First-principles data

Formula, Space group, System, Theory, Remark, Substitution energy [eV]
trigonal W2C, P-31m, "phosphorus-for-carbon substitution (site 1 of 2), 1 in 9", PBEsol, doubtful: it includes the strain energy of another functional's geometry, 2.78
hexagonal SiGe, P-6m2, "bismuth-for-germanium substitution, under +0.8% of biaxial strain in the (0001) plane, 1 in 18", PBE, doubtful: it includes the strain energy of another functional's geometry, 1.53
orthorhombic TiVGe4, F222, "manganese-for-vanadium substitution, 1 in 6", PBEsol, -, 1.07
W2SnS6, P3m1, "Se substituting for S (site 3 of 6), 1 in 24", PBE+D3(BJ), -, 0.43
CsRbIn2Te4, C2, "As substituting for Te (site 2 of 2), 1 in 16", r²SCAN+D3(BJ)-ATM, doubtful: it includes the strain energy of another functional's geometry, 1.70
monoclinic Mg3Cd5Se2Te6, Cm, "arsenic-for-tellurium substitution (site 6 of 6), 1 in 18", PET-OMat-S (machine-learned potential), -, 1.26
cubic NbC, -, "molybdenum-for-niobium substitution, 1 in 16", PBEsol, -, 1.36
GeSi15, Amm2, "B substituting for Si (site 4 of 8), 1 in 30", PBEsol, doubtful, 0.75
cubic Zr3TiC4, Pm-3m, "chlorine-for-carbon substitution (next to 6 Zr), 1 in 16", r2SCAN, -, 0.45
EuGe2-type BaSi2, -, "lanthanum-for-barium substitution, 1 in 9", LDA, doubtful: it includes the strain energy of another functional's geometry, -0.38
trigonal TaWS3Se, P3m1, "phosphorus-for-selenium substitution (next to 3 W), 1 in 6", r²SCAN+D3(BJ), -, 1.41
TaWS4, P-6m2, "As substituting for S (next to 3 Ta), 1 in 16", rev-vdW-DF2, -, 2.39
monoclinic Ge3Si3N8, Cc, "aluminum-for-germanium substitution (site 1 of 3), 1 in 6", r2SCAN, doubtful: it includes the strain energy of another functional's geometry, -1.21
SiO2, R32, "Ga substituting for Si, 1 in 9", PBE, -, 5.60
triclinic Bi3Sb3Se4Te5, P1, "iodine-for-selenium substitution (site 3 of 4), 1 in 8", PBE+D3(BJ), -, 0.13
orthorhombic TiSi, Cmmm, "hafnium-for-titanium substitution, 1 in 16", r2SCAN, doubtful: it includes the strain energy of another functional's geometry, 0.36
tetragonal Al4PAs2Sb, P-42m, "tellurium-for-phosphorus substitution, 1 in 4", PBEsol+D3(BJ), doubtful: it includes the strain energy of another functional's geometry, 0.94
tetragonal Si2GeSn, P-4m2, "bismuth-for-tin substitution, under +2% of biaxial strain in the (001) plane, 1 in 8", PBEsol, -, 1.00
rock-salt PbTe, -, "mercury-for-lead substitution, 1 in 16", PBE, doubtful, 1.03
trigonal Si3Ge2Sn, P3m1, "aluminum-for-silicon substitution (next to 3 Si and 1 Sn), 1 in 12", PBEsol, doubtful, 0.00
ilmenite-type MgSnO3, R-3, "silicon-for-tin substitution, 1 in 8", PBEsol, -, -2.64
trigonal Sn2GeSeTe2, P3m1, "arsenic-for-tellurium substitution (next to 3 Ge and 3 Sn), 1 in 8", LDA, doubtful: it includes the strain energy of another functional's geometry, 0.54
orthorhombic Ti4CN, Cmmm, "tungsten-for-titanium substitution (next to 2 C and 1 N), 1 in 16", PBEsol, -, 0.63
kieserite-type MgH2SeO5, -, "sulfur-for-selenium substitution, 1 in 4", PET-MAD-S 1.6+D3(BJ) (machine-learned potential), -, -3.51
CsCl-type CoAl, -, "tin-for-aluminum substitution, 1 in 16", PBE, doubtful: it includes the strain energy of another functional's geometry, 2.28
trigonal Li5Al4, P-3m1, "lead-for-aluminum substitution (next to 4 Al and 10 Li), 1 in 16", PBEsol, -, 0.31
hexagonal RbSn2AsBr2, P-6m2, "selenium-for-bromine substitution, 1 in 8", r2SCAN, doubtful, 0.88
AuLi3, Fm-3m, "Pt substituting for Au, 1 in 8", r2SCAN, doubtful: it includes the strain energy of another functional's geometry, -0.15
half-Heusler NbCoSb, F-43m, "Sn substituting for Sb, 1 in 8", PBEsol, -, -0.44
zinc-blende GaN, F-43m, "Si substituting for Ga, 1 in 16", SCAN, doubtful: it includes the strain energy of another functional's geometry, 0.07
Ga3Al3N5P, P3m1, "Pb substituting for Al (site 2 of 3), 1 in 9", r2SCAN, -, 5.22
trigonal TaNbWP3, P3m1, "lead-for-tantalum substitution, 1 in 4", r2SCAN, doubtful: it includes the strain energy of another functional's geometry, 6.02